Calculated properties

Formula, Space group, Case, Method, Result
RuAu3, Pm-3m, -, HSE06 hybrid DFT, lowest optical phonon at the zone centre (negative if imaginary) 88.12 cm⁻¹
SnZnCu₂SeTe₃, "Cm, no. 8", "biaxial ε∥ = +3%, (001) plane", r2SCAN meta-GGA, "density of states within about 0.2 eV of the Fermi level 0.060 states/eV per atom; energy relative to the unstrained cell 9.466 meV/atom; mean in-plane stress, positive in tension 1.793 GPa"